| Formula | System | Theory | Electron binding energy with the valence band edge Ev taken as zero [eV] | Core-level ΔEb [eV] | Initial-state BE shift [eV] | Final-state contribution to the core-level shift [eV] |
|---|---|---|---|---|---|---|
| hexagonal strontium nickelate | O 1s XPS peak, reference: IrO2, in space group 136 | r²SCAN | 528.03 | -1.97 | -2.59 | 0.62 |